Calculated properties

compound; symmetry; case; theory; result
PbSnO2; Pmmn; -; DFT-HSE06; calculated bandgap 0.5 eV
Al3Co6Hf2Mo; #123; (001) biaxial strain, ε = +1.2%; DFT-PBEsol; "DOS near E_F (about ±0.4 eV) 0.670 states/eV per atom; electron spin polarization in an energy window around E_F 4.75 %; highest spin magnetic moment among all atomic sites 1.214 Bohr magnetons; strain energy 2.922 meV atom⁻¹; mean in-plane stress (negative in compression) 3.094 GPa"